First-principles data

bare Co(0001) slab, reaction Ru(chd)(CO)3 → Ru(CO)3* + chd* (Ru(chd)(CO)3 = tricarbonyl(1,3-cyclohexadiene)ruthenium), in-plane cell area 0.84 nm², pressure of the gas 10 Pa by transition-state theory on optB88-vdW//r2SCAN+rVV10 (remark: r2SCAN+rVV10 missed its lab check on sticking probabilities; from a constrained structure, not a true saddle; with estimated vibrations) => log10(k/s⁻¹) from the adsorbed state at 250 °C 4.6